Computed values

1. adsorbate-free β-Si$_{3}$N$_{4}$(0001), Pt atom (in C8H12Pt; bonded to 3 C, and to N of the surface) of reacted Pt(MeCp)Me3 (split into C9H15Pt (on N and Si) and H (on N)), adsorption density 0.67 nm⁻²: r2SCAN on r2SCAN+rVV10 geometries (remark: the surface is metastable, as it has a lower form; other products may be lower) net Bader charge of the platinum atom in the ground state 0.53 e, final-state Bader charge of Pt, including the core-hole charge 0.55 e, screening electrons gained by the adsorbate with the core hole (Bader count, which overstates charge transfer) 0.34